Simulation summary

According to r2SCAN+SOC, Cl₆CrNaPb (No. 163) has a magnetocrystalline anisotropy energy of -0.020 meV per magnetic atom.

According to r2SCAN+SOC, CrSb₂Se₆Tl₃ (No. 12) has a magnetocrystalline anisotropy energy of 0.0015 meV per magnetic atom.